ScCoRuSi (No. 216) was studied in DFT (r2SCAN), where its Drude plasma frequency equals 1.03 eV, its root mean square (RMS) electron velocity on the Fermi surface equals 2.95 ×10⁵ m/s and its interconnect figure of merit ρλ equals 164 ×10⁻¹⁶ Ω m². Within DFT (r2SCAN), La7GdO12 (No. 24) is found to have an electron band mass of 0.73 mₑ. CsLi2(NH2)3 (Cmcm) was studied in r²SCAN+rVV10, where its Cs 5p electron count per atom (filled states) equals 5.9, its Cs 5p-band center vs. VBM (occupied states) equals -8.41 eV, its N 2p electron count per atom (filled states) equals 4.5, its N 2p-band center vs. VBM (occupied states) equals -3.00 eV, its H 1s electron count per atom (filled states) equals 0.4 and its H 1s-band center vs. VBM (occupied states) equals -6.09 eV. Within DFT (r2SCAN), WMnPd14 (No. 123) is found to have a net spin moment of 0.29 μB per atom. Within DFT (r2SCAN), BaF4 (R-3m) is found to have a smallest fluorine–fluorine separation d_min of 1.60 Å and a shortest Ba–F bond length of 2.68 Å. Within DFT (r2SCAN), Co13Ni2 (P-1) (remark: metallic, and in good metals electrons carry most of the heat) is found to have a ratio of bulk to shear moduli (K/G) of 2.37, a P-wave velocity V_P of 6.00 km/s, a transverse elastic wave velocity v_t of 3.12 km/s, a Debye sound velocity v_D of 3.49 km/s, a θ_D of 467 K and a κ_min of 1.4 W/(m K). Mg2RhAg (No. 123) was studied in DFT (r2SCAN), where its 450 nm reflectance equals 47 %, its 550 nm reflectance equals 65 %, its 633 nm reflectance equals 74 % and its 650 nm reflectance equals 74 %. Within DFT (r2SCAN), Fe2NbSn (No. 225) is found to have a Sn 5p electron count per atom (filled states) of 3.1 and an occupied Sn 5p band center relative to the Fermi level of -4.27 eV.